{"formula": "corundum (aluminum(III) oxide)", "case": "S at the O position, q = +4, S relaxed into a vacancy–S_i-like complex, phonon–electron scattering omitted, n_def = 1 × 10^20 cm^-3", "xc": "PBEsol (partly with r²SCAN force constants) + T-matrix and Boltzmann transport", "remark": "the same calculation in r2SCAN missed its lab check on dopants that give free carriers", "mean phonon-defect scattering rate from the mass change alone (2 THz) [ns⁻¹]": 0.029, "mean phonon-defect scattering rate from the mass change alone (3 THz) [ns⁻¹]": 0.16, "mean phonon-defect scattering rate from the mass change alone (4 THz) [ns⁻¹]": 0.57, "mean phonon-defect scattering rate from the mass change alone (6 THz) [ns⁻¹]": 5.0, "mean phonon-defect scattering rate from the mass change alone (8 THz) [ns⁻¹]": 16, "mean phonon-defect scattering rate from the mass change alone (12 THz) [ns⁻¹]": 27}
{"formula": "zinc-blende aluminium antimonide", "case": "Si at the Al position, q = -1, Si relaxed into a vacancy–Si_i-like complex, phonon–electron scattering omitted, n_def = 1 × 10^20 cm^-3", "xc": "r²SCAN + T-matrix and Boltzmann transport", "remark": "this method missed its lab check on dopants that give free carriers", "mean phonon-defect scattering rate from the mass change alone (0.5 THz) [ns⁻¹]": 5.6e-06, "mean phonon-defect scattering rate from the mass change alone (1 THz) [ns⁻¹]": 0.00011, "mean phonon-defect scattering rate from the mass change alone (1.5 THz) [ns⁻¹]": 0.0012, "mean phonon-defect scattering rate from the mass change alone (2 THz) [ns⁻¹]": 0.0063, "mean phonon-defect scattering rate from the mass change alone (3 THz) [ns⁻¹]": 0.0071}
{"formula": "4H-SiC", "sg": "P63mc", "case": "Rh on C's site, 4H polytype, quasi-cubic (k) C site, charge -1, Rh relaxed off the site, no free-carrier scattering, 1e20 defects/cm³", "xc": "PBEsol (partly with r²SCAN force constants) + T-matrix and Boltzmann transport", "remark": "the same calculation in r2SCAN missed its lab check on dopants that give free carriers; from a small supercell, whose images affect the defect strongly", "mean phonon-defect scattering rate from the mass change alone (2 THz) [ns⁻¹]": 1.1, "mean phonon-defect scattering rate from the mass change alone (3 THz) [ns⁻¹]": 8.6, "mean phonon-defect scattering rate from the mass change alone (4 THz) [ns⁻¹]": 59, "mean phonon-defect scattering rate from the mass change alone (6 THz) [ns⁻¹]": 290, "mean phonon-defect scattering rate from the mass change alone (8 THz) [ns⁻¹]": 74, "mean phonon-defect scattering rate from the mass change alone (12 THz) [ns⁻¹]": 76}
{"formula": "ZnInGaO4 (IGZO)", "sg": "R3m, #160", "case": "Ce at the Zn position, ordered host, 1×10²⁰ defects per cm³ in charge state +2, excluding free-carrier scattering", "xc": "HSE06 (partly with r²SCAN force constants) + T-matrix and Boltzmann transport", "remark": "the same calculation in r2SCAN missed its lab check on dopants that give free carriers; the real, disordered material conducts heat much less well", "mean phonon-defect scattering rate from the mass change alone (0.5 THz) [ns⁻¹]": 0.0068, "mean phonon-defect scattering rate from the mass change alone (1 THz) [ns⁻¹]": 0.13, "mean phonon-defect scattering rate from the mass change alone (1.5 THz) [ns⁻¹]": 1.0, "mean phonon-defect scattering rate from the mass change alone (2 THz) [ns⁻¹]": 6.1, "mean phonon-defect scattering rate from the mass change alone (3 THz) [ns⁻¹]": 35, "mean phonon-defect scattering rate from the mass change alone (4 THz) [ns⁻¹]": 45}
{"formula": "zincite (zinc monoxide)", "case": "B at the O position, q = +3, B relaxed into a vacancy–B_i-like complex, phonon–electron scattering omitted, n_def = 1 × 10^20 cm^-3", "xc": "r²SCAN + T-matrix and Boltzmann transport", "remark": "this method missed its lab check on dopants that give free carriers; the longest shear waves are probably too slow", "mean phonon-defect scattering rate from the mass change alone (0.5 THz) [ns⁻¹]": 7.5e-05, "mean phonon-defect scattering rate from the mass change alone (1 THz) [ns⁻¹]": 0.0011}
{"formula": "zinc-blende ZnSe", "sg": "F-43m", "case": "Ge on Zn's site, neutral, 1e20 defects/cm³", "xc": "PBEsol (partly with r²SCAN force constants) + T-matrix and Boltzmann transport", "remark": "the same calculation in r2SCAN missed its lab check; from a small supercell, whose images affect the defect strongly", "mean phonon-defect scattering rate from the mass change alone (0.5 THz) [ns⁻¹]": 0.00025, "mean phonon-defect scattering rate from the mass change alone (1 THz) [ns⁻¹]": 0.0063, "mean phonon-defect scattering rate from the mass change alone (1.5 THz) [ns⁻¹]": 0.091, "mean phonon-defect scattering rate from the mass change alone (2 THz) [ns⁻¹]": 0.56, "mean phonon-defect scattering rate from the mass change alone (3 THz) [ns⁻¹]": 0.36}